ordered GaP0.5Sb0.5, (010)-oriented film, ~7 Å slab cut parallel to {11-20} of the hexagonal parent structure, with Al occupying the outermost Ga sites by MGGAC => work function Φ 4.59 eV
CaH4O2BrCl (space group Cm) by MN15-L => median optical excitation energy 9.981 eV
FeZn4Zr (space group F-43m), Ru_{Fe}, 1/4 substitution by GGA-PBEsol => N(E) within ~0.4 eV of E_F 0.218 states/eV per atom
GeS4Sc5 (space group I4/m), (1 1 0) surface, film 11.7 angstroms in thickness by WC => work function Φ 2.80 eV
ordered Mg0.75Zn0.25O (space group P4/nmm), (1 0 0) surface, film 4.5 angstroms in thickness by GGA-PBEsol => electron affinity 3.73 eV
AgBa8Rh3 (space group R-3m), v_{Ba}^{0} (next to 3 Rh), 24 atoms per supercell by BEEF-vdW => N(E) within ~0.4 eV of E_F 0.711 states/eV per atom
MnSe4Y2 (space group I41/amd), I_{Se}, 1/16 substitution by AM05 (remark: doubtful: the moment doesn't fit the electron count, so bands are partly filled on this k-mesh) => net μ_spin per cell 19.12 Bohr magnetons, largest atomic spin magnetic moment 4.388 Bohr magnetons
Al2CuTi (space group R-3m), Zn_{Cu} (next to 6 Cu and 6 Ti), 1/8 substitution by HSE => substitution energy E_sub -0.46 eV
AlLa6Sb2 (space group P-62m) by GGA-PBEsol => softest optical mode frequency at q = 0 (negative if unstable) 31.21 1/cm
AsCuZn (space group F-43m), (1 1 0) surface, film 10.1 angstroms in thickness by GGA-PBEsol => work function Φ 4.74 eV
PdPt2Si4 (space group R-3m), (11-20) surface, film 9.6 angstroms in thickness by r²SCAN => N(E) within ~0.2 eV of E_F 0.271 states/eV per atom
Ca4GeS5, (100)-oriented film, ca. 9 Å thick, in the ordered crystal's own setting, outermost Ca sites occupied by Pb by HSE => theoretical E_g 2.42 eV
Te2Y (space group P4/nmm), (1 0 0) surface, film 15.3 angstroms in thickness by r²SCAN => work function Φ 5.01 eV
ClSbSe (space group P63mc), free-standing 2D crystal, 2-layer-thick film by GAM => theoretical E_g 0.62 eV
Mo2O9Zn3 (space group P21/m), Hg_{Zn} (site 3 of 3), 1/6 substitution by HSE => theoretical largest energy gap near the Fermi level 4.487 eV, theoretical electronic gap between occupied and empty levels 4.487 eV
2H-MoS2 (space group P63/mmc) by HLE16 => theoretical largest energy gap near the Fermi level 1.024 eV, theoretical electronic gap between occupied and empty levels 1.024 eV
S4Se2Sn3 (space group C2/m), free-standing 2D crystal, 2-layer-thick film by r²SCAN+D3(BJ) => ionization energy 6.46 eV
RhIn2 (space group I4/mcm), neutral B interstitial, 24-atom cell, Rh-rich by PET-MAD-S 1.6 (machine-learned potential) (remark: doubtful) => defect formation energy 2.06 eV
M-type LuTaO4 (space group C2/c) by HSE => theoretical largest energy gap near the Fermi level 5.653 eV, theoretical electronic gap between occupied and empty levels 5.653 eV
MgO7Zn6 (space group Cm), v_{O}^{0} (site 7 of 7), 28-atom host supercell, chemical potentials taken from the elemental phases by r²SCAN => defect formation energy 5.12 eV
Ag3Cu7 (space group P4mm), (1 1 0) surface, film 5.8 angstroms in thickness by HSE (remark: doubtful) => N(E) within ~0.2 eV of E_F 0.208 states/eV per atom
CrRuIrGa (space group F-43m), (110) surface, 4.2 Å film by BEEF-vdW (remark: not the ground state; doubtful: it includes the strain energy of another functional's geometry) => surface energy γ 2.12 J m-2
AlBaMgPd (space group R3m), (11-20) surface, film 8.9 angstroms in thickness by HSE12s => work function Φ 2.89 eV
Al5CoNi2Ru2 (space group P4/mmm), (1 1 0) surface, film 8.3 angstroms in thickness by r²SCAN => average distance from each atom to its closest neighbor 2.462 Å, film thickness (nucleus to nucleus) 6.385 Å, separation of the closest pair of atoms 2.379 Å